First-principles data

Compound  Symmetry  Case  Method  Remark  Surface energy [J/m²]
Ba3Pd2  Pnnm  (120) facet  DFT (r2SCAN)  -  0.36
Rb3NbO4  P213  (100) surface  DFT (r2SCAN)  perhaps lowered by a distortion  0.35
Sn2O3  R-3  (0001) facet  DFT (r2SCAN)  -  0.03
Sc2Ti3B2C4  P63/mmc  (0001) facet  DFT (r2SCAN)  -  3.29
ThCr2Si2-type LaIr2Si2  -  (001) facet  DFT (PBEsol)  -  1.51
Ti2Co2SnTe  I-42d  (112) surface, no spin  DFT (r2SCAN)  may be polar  1.81
YBi22MoAs8Te24  Cm  (001) facet  r2SCAN+rVV10  may be polar  0.36
CaYGaGeO6  Pm  (121) surface  DFT (r2SCAN)  -  1.38
Ca4Cu3Ga  Pm  (101) facet  DFT (r2SCAN)  -  0.72
Ba2Sr2Hf3Nb4O15  P4/mmm  (001) facet, another cut  DFT (r2SCAN)  -  1.19
Pb7CuTi15NbO40  Cm  (100) facet  DFT (r2SCAN)  may be polar  0.47
Sc2WRu5B2  P4/mbm  (100) surface  DFT (r2SCAN)  -  2.56